DFT results

Calculations on TlCr5Se8 (C2/m) with hybrid DFT (HSE06) yield a calculated E_gap of 0.89 eV.

With r2SCAN+U+rVV10, we obtain for CsLaMnCl6 (P312) a calculated E_gap of 4.27 eV.

Calculations on MoNi12Cu3 (P4/mmm) with DFT (r2SCAN) yield a calculated E_gap of 0.00 eV.

With DFT (r2SCAN), we obtain for ZrPtZn5 (P4/mmm) a calculated E_gap of 0.00 eV.

Calculations on Sb2S3 (C2/m) with GW (G₀W₀@r2SCAN) yield a calculated E_gap of 1.91 eV. In the lab, Sb2S3 (orthorhombic) shows a band gap of 1.7 eV (0 K, approximate).

Calculations on Zr4WC5 (R-3m) with DFT (r2SCAN) yield a calculated E_gap of 0.00 eV.

Calculations on MnWF6 (R-3) with hybrid DFT (HSE06) yield a calculated E_gap of 2.05 eV.

Calculations on Na3AlAs2 (Ibam) with hybrid DFT (HSE06) yield a calculated E_gap of 1.64 eV.

Calculations on B2P2N2Br4Cl6 (Cmce) with hybrid DFT (HSE06) yield a calculated E_gap of 4.45 eV.

With DFT (r2SCAN), we obtain for Nb5Co (Cmmm) a calculated E_gap of 0.00 eV.

With hybrid DFT (HSE06), we obtain for Zn2AuTe3 (Cc) a calculated E_gap of 0.00 eV.

With hybrid DFT (HSE06), we obtain for Ba2SiS4 (Ama2) a calculated E_gap of 4.09 eV.

Calculations on Y6O5F8 (P21/c) with hybrid DFT (HSE06) yield a calculated E_gap of 6.80 eV.

Calculations on CaPtIrO6 (P-31c) with hybrid DFT (HSE06) yield a calculated E_gap of 1.43 eV.

With DFT (r2SCAN), we obtain for Y3RhPt2In3 (P-62m) a calculated E_gap of 0.00 eV.

Calculations on CsSbClF3 (I-42m) with hybrid DFT (HSE06) yield a calculated E_gap of 4.75 eV.